DFT results

crystal, symmetry, system, functional, IP [eV]
PdTl2F6(1 1 0) surface, #225, film 12.1 angstroms in thickness, r2SCAN, 7.7
copper indium telluride(1 0 0) surface, #31, film 8.8 angstroms in thickness, r2SCAN, 4.8
NaMgSb(0 0 1) surface, #129, film 7.6 angstroms in thickness, HSE06@PBE, 3.4
CeH2P2O6, #164, "ultrathin sheet, 3 layers thick", rVV10, 6.7
ScGa2AlO6(0 0 1) surface, #15, film 10.3 angstroms in thickness, HISS, 8.2
Ca2CdSb2(0 0 1) surface, #62, film 8.7 angstroms in thickness, HSE03, 3.4
Cd2Hg2ZnTe5(1 0 0) surface, #119, film 9.1 angstroms in thickness, HSEsol, 5.6
CdSnSb2, I-42d, "(110) surface, 4.6 Å film", SCAN+rVV10, 5.1
AgInSeTe(0 1 0) surface, #9, film 13.3 angstroms in thickness, LAK, 5.5
dibarium silicide(0 1 0) surface, #62, film 13.2 angstroms in thickness, HSE06, 2.3
lithium superoxide(0 0 1) surface, #61, film 3.7 angstroms in thickness, PBEsol, 6.0
MgHN(1 1 0) surface, #40, film 7.0 angstroms in thickness, r2SCAN, 4.7
In5AsSb4(1 0 0) surface, #82, film 5.1 angstroms in thickness, WC, 4.4
Sr2CaO3, P-3m1, "(10-10) surface, 12.3 Å film", HSE06, 3.7
aragonite calcium carbonate(0 0 1) surface, #62, film 4.0 angstroms in thickness, HSE06, 6.6
Cd2Zn3SSe4(1 0 0) surface, #5, film 4.6 angstroms in thickness, HISS, 6.8